{"compound": "clean (10-10) facet of wurtzite-phase ZnO", "system": "reaction SiMe3(NMe2) → SiMe3* + NMe2* (dissociative adsorption), surface supercell of 1.34 nm²", "method": "r²SCAN+rVV10", "Bader charge of the reacting Zn atom at the transition state [e]": 1.26, "Bader charge of the reacting O atom at the transition state [e]": -1.35, "Bader charge of the reacting Si atom at the transition state [e]": 2.97, "Bader charge of the reacting N atom at the transition state [e]": -1.36}